gas-phase dissociative electron attachment e⁻ + SnH3(NHMe) → SnH3⁻ + NHMe; r2SCAN-D4//ωB97X-D3(BJ) (remark: not checked against measurements); thermodynamic energy threshold E_thr at 0 K 0.70 eV
the gas-phase reaction Al(CH3CH(CH2)CH3)2F → AlH(CH3CH(CH2)CH3)F + CH3C(CH2)CH3; PBE0-D3(BJ) (remark: the same calculation in ωB97M-V missed its lab check on main-group barriers; the saddle lies below the separated products); Eyring activation enthalpy at 298 K (single step) 109.6 kJ mol⁻¹; entropy change on activation at 298 K and 1 bar, one step -14 J/(mol K)